First-principles data

Compound  Case  Theory  Remark  Binding energy (positive if bound) relative to interstitial F 7.2 Å into the Si (Fermi level at the VBM of Si) [eV]  Binding energy (positive if bound) relative to interstitial F 7.2 Å into the Si (Fermi level at mid-gap of Si) [eV]  Binding energy (positive if bound) relative to interstitial F 7.2 Å into the Si (Fermi level at the CBM of Si) [eV]
SiO₂ on Si(001), model 2  Si dangling bond (backed by three Si, a model of the Pb1 centre) with added F near the interface, 1.1 Å into the Si from interface 2  r2SCAN  one site in one model; the site was built around H, so may be tight; a lower structure may be missing; not checked against measurements  2.51  2.89  2.78